Computed values

Compound & Case & Functional & Lowest of three vibrational eigenfrequencies with only the Si atom free to move [1/cm] & Second lowest of the three Si normal-mode frequencies in a rigid host [1/cm] & Si vib. freq. (fixed host, max. of 3 modes) [1/cm] \\
\hline
atomic silicon on the stepped (211) surface of rhodium & 1.4 Si atoms/nm², most stable site & rev-vdW-DF2 & 227 & 240 & 295 \\
atomic Si on the N-terminated ε-TaN(10-11) surface & 1.2 Si atoms/nm², most stable site & rev-vdW-DF2 & 167 & 224 & 290 \\
adsorbed Si on the (111) surface of ferromagnetic Ni & 2.1 Si atoms/nm², most stable site & rev-vdW-DF2 & 171 & 174 & 336 \\